{"compound": "amorphous In-Ga-Zn-O (In:Ga:Zn = 5:1:6)", "system": "O atom (neighbours Zn at 1.96 Å (which has 4 O), Zn at 1.99 Å (4 O), In at 2.05 Å (5 O); 3.53 Å from the defect) at an O vacancy (charge 0; the missing O was bonded to 2 In and 1 Ga; nearest metals Ga at 1.5 Å, In at 1.8 Å, Zn at 3.2 Å, In at 3.3 Å and Zn at 3.4 Å)", "method": "HSE06 ΔSCF on r2SCAN geometries", "remark": "not checked against measurements; a learned potential made the glass; includes a lasting rearrangement of the glass", "core-level O 1s binding-energy shift (relative to its element's mean in the defect-free film) [eV]": -0.41}
{"compound": "corundum (alumina)", "system": "Ir interstitial (Ir_i), charge -1, atom: O with 3 Al at 1.82 to 2.01 Å, 1 Ir at 1.99 Å and 2 O at 2.17 to 2.32 Å, part of the defect", "method": "HSE06 ΔSCF on r2SCAN geometries", "remark": "such values missed their lab check", "core-level O 1s binding-energy shift (relative to the perfect crystal) [eV]": -1.55}
{"compound": "a-Al2O3 on a-InGaZn4O7", "system": "O atom (bonded to 1 H at 0.96 Å, 2 Zn at 1.97 to 2.08 Å and 1 In at 2.22 Å; bonded to the added H; 2.9 Å into the amorphous InGaZn4O7 from the interface) at Al on Zn's site with added H (charge +2; 2.2 Å into the amorphous InGaZn4O7 from the interface) in a stack", "method": "PBEsol ΔSCF on HSE06 geometries", "remark": "atoms' shifts narrowly missed their lab check; one small model of the interface; includes a wider rearrangement of the stack", "core-level O 1s binding-energy shift (relative to the mean line inside the amorphous InGaZn4O7 without the defect) [eV]": 1.85, "initial-state part of the O 1s shift (relative to the mean line inside the amorphous InGaZn4O7 without the defect) [eV]": 0.85, "final-state (screening) part of the O 1s shift (relative to the mean line inside the amorphous InGaZn4O7 without the defect) [eV]": 1.00}
{"compound": "bixbyite indium oxide", "system": "substitutional Pt impurity at the In site (Pt_In), charge +1, on the In site with 6 O at 2.18 Å, atom: O with 1 Pt at 2.04 Å and 3 In at 2.20 to 2.26 Å, 2.0 Å from the defect", "method": "r2SCAN ΔSCF", "remark": "such values missed their lab check", "core-level O 1s binding-energy shift (relative to the perfect crystal) [eV]": 0.76, "initial-state part of the O 1s shift (relative to the perfect crystal) [eV]": 0.97, "final-state (screening) part of the O 1s shift (relative to the perfect crystal) [eV]": -0.21}